Simulation summary

Q: What does r²SCAN give for Y₁₆Hf₈N₂₃F (Immm, orthorhombic) (spin-restricted)?
A: The theoretical E_gap is 0.00 eV.

Task: estimate the r²SCAN result for Ni₆ZnGa₈ (R3̄, rhombohedral).
Answer: ρ_calc 7.96 g/cm3, decomposition energy ΔEd (compound minus competing phases) 4 meV/atom, E_coh per atom 3.88 eV atom⁻¹ and total density of states (TDOS) at EF 0.27 per eV per atom

Q: What does r²SCAN give for interstitial S in Hf2Ti3N4 (P-3m1)?
A: The binding energy Eb of one inserted S atom is 0.71 eV, the relaxation volume of one S interstitial is 14.1 Å^3 and the Δμ_tot of the cell upon incorporation of a single S atom is 0.00 μB.

Task: estimate the r2SCANh result for BaBi₂O₆ (P3̄1m, trigonal).
Answer: theoretical E_gap 2.76 eV
In experiments on it, the band gap is 1.93 eV (PbSb2O6 type).